Formula  System  Theory  Remark  Result
pristine iridium (111) substrate  Cl atom (bonded to B, and to Ir of the surface; one of 2 alike) of intact adsorbed BCl3, adsorbate coverage of 0.98 per nm²  r²SCAN on r²SCAN+rVV10 geometries  at best metastable, as a reacted form is lower  ground-state Bader charge of Cl -0.52 e; QTAIM charge of Cl in the presence of the core hole, including the hole's charge -0.02 e; Bader electron gain ΔN of the adsorbate in response to core ionization (overestimates the transferred charge) 0.64
bare (0001) surface of α-Al2O3  Cl atom (bonded to Al of the surface) of reacted NbCl5 (split into Cl4Nb (on Al and O) and Cl (on Al)), adsorbate coverage of 0.73 per nm²  r²SCAN on r²SCAN+rVV10 geometries  other products may be lower  ground-state Bader charge of Cl -0.81 e; QTAIM charge of Cl in the presence of the core hole, including the hole's charge 0.01 e; Bader electron gain ΔN of the adsorbate in response to core ionization (overestimates the transferred charge) 0.16
clean RuAl(110)  Cl atom (in Cl3OW; bonded to W) of reacted WOCl4 (split into Cl3OW (on Al and Ru) and Cl (on Al and Ru)), adsorbate coverage of 1.00 per nm²  r²SCAN on r²SCAN+rVV10 geometries  other products may be lower  ground-state Bader charge of Cl -0.53 e; QTAIM charge of Cl in the presence of the core hole, including the hole's charge 0.04 e; Bader electron gain ΔN of the adsorbate in response to core ionization (overestimates the transferred charge) 0.85
Si(100)-(2×1) with the dangling bond of every dimer atom saturated by one Cl  surface Cl atom (bonded to Si, and to Al of the adsorbate; 0.1 Å below the adsorbate-free surface's top heavy atom) beside intact adsorbed AlCl3, adsorbate coverage of 0.85 per nm²  r²SCAN on r²SCAN+rVV10 geometries  -  ground-state Bader charge of Cl -0.78 e; QTAIM charge of Cl in the presence of the core hole, including the hole's charge -0.09 e
pristine ruthenium (0001) substrate  Cl atom (in ClIn; bonded to In) of reacted InCl3 (split into ClIn (on Ru) and 2 × Cl (on Ru)), adsorbate coverage of 0.99 per nm²  r²SCAN on r²SCAN+rVV10 geometries  other products may be lower; a charge-transfer final state, so the main line may lie higher  QTAIM charge of Cl in the presence of the core hole, including the hole's charge 0.04 e; Bader electron gain ΔN of the adsorbate in response to core ionization (overestimates the transferred charge) 0.83
clean TiN(100)  Cl atom (bonded to Mo) of intact adsorbed MoCl5, adsorbate coverage of 0.86 per nm²  r²SCAN on r²SCAN+rVV10 geometries  may be in another magnetic state  ground-state Bader charge of Cl -0.53 e
α-cristobalite SiO2(101) with 4.9 Q³ silanols/nm²  Cl atom (in Cl3MoO; bonded to Mo; one of 3 alike) of the adsorbed product of the step O-H* + MoOCl4 → O-MoOCl3* + HCl, adsorbate coverage of 0.61 per nm²  r²SCAN on r²SCAN+rVV10 geometries  the product may have lower forms  ground-state Bader charge of Cl -0.49 e; full span of initial-state Cl 2p3/2 XPS shifts within the set of like atoms (highest − lowest) 0.06 eV
bare (0001) face of beta-Si3N4  Cl atom (bonded to Si, and to Si of the surface; Cl-Si 2.28 Å, Cl-surface Si 2.28 Å) of intact adsorbed SiCl4, adsorbate coverage of 0.67 per nm²  r²SCAN on r²SCAN+rVV10 geometries  the surface is metastable, as it has a lower form; at best metastable, as a reacted form is lower  ground-state Bader charge of Cl -0.72 e; QTAIM charge of Cl in the presence of the core hole, including the hole's charge -0.05 e; Bader electron gain ΔN of the adsorbate in response to core ionization (overestimates the transferred charge) 0.27